Simulation summary

A surface O atom (bonded to Si, and to Sb of the adsorbate; 0.4 Å below the adsorbate-free surface's top heavy atom) beside the adsorbed product of the step O-H* + SbBr3 → O-SbBr2* + HBr on SiO₂(101) (α-cristobalite, single SiOH: 4.9 nm⁻²) (coverage 0.61 × 10¹⁴ cm⁻²) was studied in PBEsol ΔSCF on r2SCAN+rVV10 geometries (remark: its lab check passed, but had no case like this; the product may have lower forms; less sure, as electrons probably drifted into a level that the hole pulls down), where its O 1s core-level binding energy (CLBE, from the surface's pre-adsorption vacuum level, aligned to one measured peak) equals 537.06 eV and its ΔE_B(O 1s) relative to the substrate line equals -0.88 eV.
Within r2SCAN ΔSCF, an O atom (bonded to 1 Ti at 1.98 Å and 2 Hf at 2.02 to 2.06 Å; 4.1 Å from the defect's centre; 2.0 Å into the amorphous HfO2 from the electrode's outer plane) at O on C's site (2.0 Å into the electrode from the electrode's outer plane) in a stack of amorphous HfO2 between Ti3AlC(001) electrodes (remark: atoms' shifts narrowly missed their lab check; one small model of the interface; the stack's own moments are left out; the oxide's binding energies are probably too high) is found to have an O 1s core-electron binding energy (CEBE) from the Fermi level, with one-line calibration to experiment of 530.94 eV.
Within PBEsol ΔSCF on r2SCAN+rVV10 geometries, an O atom (bonded to H and O, and to Ti of the surface) of intact adsorbed H2O2 on hydroxylated anatase TiO₂(001) surface (4.7 terminal OH/nm²) (coverage 0.78 × 10¹⁴ cm⁻²) (remark: the real surface's full reconstruction is left out; less sure, as electrons probably drifted into a level that the hole pulls down) is found to have an O 1s core-level binding energy (CLBE, from the surface's pre-adsorption vacuum level, aligned to one measured peak) of 540.19 eV and a ΔE_B(O 1s) relative to the substrate line of 4.50 eV.
An O atom (bonded to 2 Hf at 2.01 to 2.18 Å and 1 Ta at 2.03 Å; 2.2 Å from the defect's centre; 2.1 Å into the amorphous HfO2 from the electrode's outer plane) at interstitial H (1.8 Å into the amorphous HfO2 from the electrode's outer plane) in a stack of amorphous HfO2 between TaN(001) electrodes with 4.8 more O per nm² was studied in PBEsol ΔSCF on r2SCAN geometries (remark: atoms' shifts narrowly missed their lab check; one small model of the interface; the stack has a lower, rebuilt form; the oxide's binding energies are probably too high), where its O 1s core-electron binding energy (CEBE) from the Fermi level, with one-line calibration to experiment equals 530.49 eV.